Task: estimate the DFT-LDA result for AgInAsI (#160) ((11-20) in-plane biaxial strain of -3%).
Answer: energy relative to the unstrained structure 12.91 meV atom⁻¹ and mean biaxial stress (tension positive) -2.295 GPa

Q: What does PET-OMAD-S (machine-learned potential) give for Ca2Pb3Sn3 (#115) ((001) in-plane biaxial strain of -0.75%)?
A: The energy relative to the unstrained structure is 0.390 meV atom⁻¹ and the mean biaxial stress (tension positive) is -0.339 GPa.

Q: What does DFT-LDA give for W2MoS6 (#156) ((0001) in-plane biaxial strain of -1.5%)?
A: The energy relative to the unstrained structure is 7.922 meV atom⁻¹ and the mean biaxial stress (tension positive) is -4.865 GPa.

Task: estimate the PET-OMat-S (machine-learned potential) result for SrCa6Cd (#123) ((001) in-plane biaxial strain of +1.6%) (remark: doubtful: it relaxed to a cell whose proportions differ from the given one's by over 8%).
Answer: energy relative to the unstrained structure 0.605 meV atom⁻¹ and mean biaxial stress (tension positive) 0.140 GPa

Task: estimate the PBE+D3(BJ) result for WMoS2Se2 (#187) ((0001) in-plane biaxial strain of +3%).
Answer: energy relative to the unstrained structure 25.06 meV atom⁻¹ and mean biaxial stress (tension positive) 6.975 GPa

Q: What does PET-OMAD-S (machine-learned potential) give for GeSc2SeTe3 (#44) (-1.5% [001] uniaxial strain)?
A: The energy relative to the unstrained structure is 2.311 meV atom⁻¹ and the σ_uniaxial (tensile > 0) is -1.914 GPa.

Q: What does PET-OMAD-S (machine-learned potential) give for β-Nb2N (#162) ((0001) in-plane biaxial strain of -1.2%)?
A: The energy relative to the unstrained structure is 3.930 meV atom⁻¹ and the mean biaxial stress (tension positive) is -4.035 GPa.

Q: What does DFT (PBE) give for InGaAlN3 (#156) ((0001) in-plane biaxial strain of -0.75%)?
A: The energy relative to the unstrained structure is 1.619 meV atom⁻¹ and the mean biaxial stress (tension positive) is -2.601 GPa.

Task: estimate the DFT (PBE) result for a sheet of ScSb3Se2Te4 (uniaxial strain of +2.4% in the sheet plane, transverse to the shortest primitive vector).
Answer: energy relative to the unstrained structure 2.286 meV atom⁻¹ and 2D uniaxial stress σ (positive in tension) 0.980 N/m

Task: estimate the PET-OMat-S (machine-learned potential) result for Cr3Si-type Nb3Sb ((111) in-plane biaxial strain of -2%).
Answer: energy relative to the unstrained structure 10.83 meV atom⁻¹ and mean biaxial stress (tension positive) -4.898 GPa

Task: estimate the PBE+D3(BJ) result for Hf3SnS8 (#164) (+3% biaxial strain parallel to (0001), zero out-of-plane strain) (remark: doubtful).
Answer: energy relative to the unstrained structure 19.16 meV atom⁻¹

Task: estimate the DFT-LDA result for PtS2 (P-3m1) (+0.8% biaxial strain in the (0001) plane).
Answer: energy relative to the unstrained structure 1.643 meV atom⁻¹ and mean biaxial stress (tension positive) 2.153 GPa

Task: estimate the PET-OMat-S (machine-learned potential) result for YSc2AlN4 (C2/m) (-2% biaxial strain in the (100) plane).
Answer: energy relative to the unstrained structure 12.46 meV atom⁻¹ and mean biaxial stress (tension positive) -8.787 GPa

Task: estimate the SevenNet-0 (machine-learned potential) result for ZrVSe4 (#7) ((001) in-plane biaxial strain of -2.4%).
Answer: energy relative to the unstrained structure 9.074 meV atom⁻¹ and mean biaxial stress (tension positive) -2.803 GPa

Task: estimate the PET-MAD-S 1.6 (machine-learned potential) result for HfZrTiN3 (#44) (+1.5% biaxial strain parallel to (001), zero out-of-plane strain).
Answer: energy relative to the unstrained structure 8.105 meV atom⁻¹ and mean biaxial stress (tension positive) 7.466 GPa

Task: estimate the PET-MAD-S 1.6+D3(BJ) (machine-learned potential) result for ZrPtSe4 (#13) ((100) in-plane biaxial strain of +0.5%).
Answer: energy relative to the unstrained structure 0.332 meV atom⁻¹ and mean biaxial stress (tension positive) 0.429 GPa